Computed values

| crystal | space group | system | functional | remark | result |
|---|---|---|---|---|---|
| D022-TiGa₃ | - | - | HSE | not checked against measurements | Sharvin conductance per unit area through the (001) plane 0.491 ×10¹⁵ S/m²; Sharvin conductance per unit area through the (100) plane 0.540 ×10¹⁵ S/m²; Sharvin conductance per unit area through the (110) plane 0.498 ×10¹⁵ S/m²; Sharvin conductance per unit area through the (101) plane 0.543 ×10¹⁵ S/m²; Sharvin conductance per unit area through the (111) plane 0.501 ×10¹⁵ S/m²; orientation-averaged ballistic conductance per unit area 0.519 ×10¹⁵ S/m² |
| cubic CaPtSi | P2₁3, #198 | r2SCAN-relaxed structure | HSE | - | Sharvin conductance per unit area through the (001) plane 0.186 ×10¹⁵ S/m²; Sharvin conductance per unit area through the (110) plane 0.200 ×10¹⁵ S/m²; Sharvin conductance per unit area through the (111) plane 0.209 ×10¹⁵ S/m² |